Calculated properties

Compound	System	Method	Remark	Result
Pd/1T-SnS2 monolayer with one upper-face S monovacancy (one Pd atom, no substrate)	transition-state structure for through-plane migration across the sheet	r2SCAN+rVV10	-	h above the central plane of the sheet 0.44 Å; Bader charge of Pd -0.28 e; Hirshfeld spin moment of Pd 0.00 μB; net spin magnetization 0 μB; nearest-neighbour Pd–Sn distance 2.49 Å; nearest-neighbour Pd–S distance 2.61 Å
Mo/1T-PtS2 monolayer with one upper-face S monovacancy (one Mo atom, no substrate)	at the minimum-energy position	r2SCAN+rVV10	a lower state that displaces an atom of the sheet isn't counted	h above the central plane of the sheet 0.36 Å; Bader charge of Mo 1.35 e; Hirshfeld spin moment of Mo 1.62 μB; net spin magnetization 2 μB; nearest-neighbour Mo–S distance 2.40 Å; nearest-neighbour Mo–Pt distance 2.45 Å
single Fe atom on free-standing ML h-BN with an N-rich 5-7 tilt grain boundary (N-N bonds, misorientation 21.8°)	at the minimum-energy position	r2SCAN+rVV10	-	h above the central plane of the sheet -1.82 Å; Bader charge of Fe 0.85 e; Hirshfeld spin moment of Fe 1.97 μB; net spin magnetization 2 μB; nearest-neighbour Fe–N distance 1.76 Å
lone nickel adatom on suspended monolayer 1H-MoS2 with one oxygen dopant replacing an S atom of the upper face	transition-state structure for through-plane migration across the sheet	r2SCAN+rVV10	-	h above the central plane of the sheet -0.02 Å; Bader charge of Ni 0.27 e; Hirshfeld spin moment of Ni 0.00 μB; net spin magnetization 0 μB; nearest-neighbour Ni–Mo distance 2.17 Å; nearest-neighbour Ni–S distance 2.37 Å
lone magnesium adatom on suspended monolayer 1H-TaS2 with one oxygen dopant replacing an S atom of the upper face	transition-state structure for through-plane migration across the sheet	rev-vdW-DF2	-	h above the central plane of the sheet 2.02 Å; Bader charge of Mg 1.67 e; Hirshfeld spin moment of Mg 0.00 μB; net spin magnetization 0 μB; nearest-neighbour Mg–O distance 1.88 Å; nearest-neighbour Mg–S distance 2.37 Å
one Cr atom on free-standing monolayer 1T-PtSe2 with one Se vacancy in the upper face	where it lands from below	r2SCAN+rVV10	this method missed its lab check	h above the central plane of the sheet -2.69 Å
one Ca atom on free-standing monolayer 1H-WSe2 with one W vacancy	at the transition state for passing through	r2SCAN+rVV10	-	h above the central plane of the sheet 2.15 Å; Bader charge of Ca 1.45 e; Hirshfeld spin moment of Ca 0.01 μB; net spin magnetization 2 μB; nearest-neighbour Ca–Se distance 2.58 Å; ΔE_def(sheet) 1.77 eV
isolated Ir atom on free-standing monolayer octahedral (1T) PtSe2 with one Pt site vacant	transition-state structure for through-plane migration across the sheet	r2SCAN+rVV10	the highest hop lies on one face, not in the crossing	h above the central plane of the sheet 1.61 Å; Bader charge of Ir 0.17 e; Hirshfeld spin moment of Ir 0.09 μB; net spin magnetization 1 μB; nearest-neighbour Ir–Se distance 2.28 Å; ΔE_def(sheet) 2.38 eV
single Ti adatom on suspended single-layer 1H-MoS2 containing one S vacancy in its upper face, at 6% biaxial tension	in its adsorbed configuration, reached from the upper face	r2SCAN+rVV10	this method missed its lab check	h above the central plane of the sheet 1.23 Å
lone ruthenium adatom on suspended monolayer 1H-WSe2 with one oxygen dopant replacing an Se atom of the upper face	at the minimum-energy position	r2SCAN+rVV10	a lower state that displaces an atom of the sheet isn't counted	h above the central plane of the sheet 1.27 Å; Bader charge of Ru 0.15 e; Hirshfeld spin moment of Ru 0.00 μB; net spin magnetization 0 μB; nearest-neighbour Ru–O distance 1.96 Å; nearest-neighbour Ru–W distance 2.18 Å
lone silver adatom on suspended monolayer 1H-WS2 with one oxygen dopant replacing an S atom of the upper face	transition-state structure for through-plane migration across the sheet	r2SCAN+rVV10	-	h above the central plane of the sheet -0.08 Å; Bader charge of Ag 0.22 e; Hirshfeld spin moment of Ag 0.06 μB; net spin magnetization 1 μB; nearest-neighbour Ag–O distance 2.13 Å; nearest-neighbour Ag–W distance 2.40 Å
Hf (single atom) / free-standing 1L h-BN with one V_N	adatom site after deposition from below	r2SCAN+rVV10	this method missed its lab check	h above the central plane of the sheet -1.93 Å